Computed values

C18H16N4O2 in P-1, at 6 GPa by r2SCAN+D3(BJ) => longest H bond length in the first coordination shell 1.089 angstrom, volumetric change -18.92 %
Ag1 I1 O2 Sr2 in R-3m by SOGGA => K<sub>0</sub> 50 GPa
Ti3Fe2Pd in P4/mmm by PBEsol => electronic DOS in a window of about ±0.2 eV centered on the Fermi energy 0.680 states/eV per atom
As1 Co1 Ni1 in P4/nmm by MACE-MPA-0 (machine-learned potential) (remark: doubtful: the cell is unstable against strain in DFT) => second-order elastic constant C<sub>11</sub> 231.8 GPa, second-order elastic constant C<sub>12</sub> 122.9 GPa, second-order elastic constant C<sub>13</sub> 156.8 GPa, second-order elastic constant C<sub>33</sub> 340.7 GPa, second-order elastic constant C<sub>44</sub> -59.07 GPa
Co4 Ir2 Ta1 V3 in Pmn2<sub>1</sub> by SevenNet-0 (machine-learned potential) (remark: doubtful: the cells may differ in a second way, such as a distortion that only some of them made, so their differences needn't come from the stated change) => ΔE relative to the Amm2 configuration -64.26 meV per atom
Au2 Ba1 S3 Se1 Sn1 in P1 by HISS => theoretical bandgap 2.1 eV
Co1 Ni1 Pd2 Sb8 in P-1, +1.5% (001) biaxial strain by HSE06 => theoretical bandgap 0.0 eV
beta-molybdenum digermanide, uniaxial strain ε = -1.5% along [100] by PBEsol => electronic DOS in a window of about ±0.2 eV centered on the Fermi energy 0.249 states/eV per atom, average Fermi velocity 4.041 10⁵ m/s, energy difference ΔE with respect to the unstrained lattice 3.104 meV per atom, axial stress under uniaxial loading (tensile positive) -4.329 GPa